* Co2Ni2VSi3 (space group Pm): PBE mean distance between the vanadium site and the 8 closest atoms 2.488 Å
* MgHgS2 (space group R3m): PBEsol (remark: doubtful) low-frequency dielectric constant 12